Calculated properties

We ran LAK on r2SCAN geometries on an O atom (bonded to 2 In, 1 Ga and 1 Zn; 3.98 Å from the defect) at interstitial H (charge -1; as a hydroxyl; nearest metals In at 2.6 Å, Ga at 2.6 Å, Ga at 3.1 Å, In at 3.3 Å and Ga at 3.4 Å) in amorphous InGaZnO4 of low density (5.53 g/cm³) (remark: such values missed their lab check; a learned potential made the glass; metals trap two of the electrons, and in HSE06 such forms are almost never as stable as charge +1) and found that its ¹⁷O quadrupolar coupling constant C_Q is -2.13 MHz.